twin boundary on (112̄5) in WC-type WC by DFT-r2SCAN (remark: not checked against measurements) -> area-normalised excess volume 0.23 Å